O4PuRb3 in No. 13 | r2SCAN+U | E_f: -2.28 eV atom⁻¹
Ba4CaO12Ta3 in No. 229 | DFT (r2SCAN) | modulus of elasticity in shear: 87.5 GPa | E: 221 GPa | Poisson's ratio (μ): 0.26 | density ρ: 7.64 g/cc | bulk modulus B: 155 GPa | universal anisotropy index A^U: 0.12